Simulation summary

Calculations on Heusler Fe<sub>2</sub>GaV (-2.25% biaxial strain in (001), no Poisson relaxation) with r²SCAN (remark: doubtful) yield an energy relative to the unstrained structure of 22.12 meV atom⁻¹.

Calculations on dehydroxylated pyrophyllite (Al2Si4O11) (P-1) (+1.5% biaxial strain in the (001) plane) with evGW@r2SCAN yield a calculated E<sub>g</sub>^dir of 8.315 eV.